According to rSCAN, Cr2PAs in P-6m2 (at 6 GPa) has a calculated bandgap energy of 0.00 eV.
According to GGA-PBEsol, hexagonal PdNiSi in #189 (uniaxial [0001] strain of +4.5%) has a calculated bandgap energy of 0.00 eV.
According to mBJ, monoclinic Ge$_2$Bi$_2$Te$_5$ in #8 (-2.4% isotropic strain within the (001) plane) (remark: doubtful: the k-points may have missed a band edge, or a crossing of bands) has a calculated bandgap energy of 0.34 eV.
At the GGA-PBEsol level, orthorhombic silver gallium disulfide in #31 shows a calculated bandgap energy of 0.00 eV. Measurements on AgGaS2 (I-42d) find a band gap of 2.73 eV (direct).
According to GGA-PBE, orthorhombic RuV$_3$O$_8$ in #65 (uniaxial [001] strain of -1.5%) (remark: doubtful) has a calculated bandgap energy of 0.00 eV.
At the r²SCAN level, hexagonal Sr$_3$GaN$_3$ in #176 shows a calculated bandgap energy of 0.93 eV.
According to rev-vdW-DF2, hexagonal WVP$_2$Br$_2$ in #187 (remark: doubtful) has a calculated bandgap energy of 0.00 eV.
According to HSE06@PBE, rhombohedral Li$_8$HfO$_6$ in #148 (+3.6% isotropic strain within the (0001) plane) has a calculated bandgap energy of 6.84 eV.
According to GGA-PBEsol, orthorhombic AgYOS in #25 has a calculated bandgap energy of 0.59 eV.
According to vdW-DF-C09, orthorhombic FeCoB$_2$ in #26 (-3.6% isotropic strain within the (001) plane) has a calculated bandgap energy of 0.00 eV.
According to HSE06@PBE, tetragonal ordered Cd$_{0.5}$Zn$_{0.5}$S in #115 (+0.5% isotropic strain within the (110) plane) has a calculated bandgap energy of 2.30 eV.
At the GGA-PBE level, Cu2ScGaO4 in P-3m1 shows a calculated bandgap energy of 0.90 eV.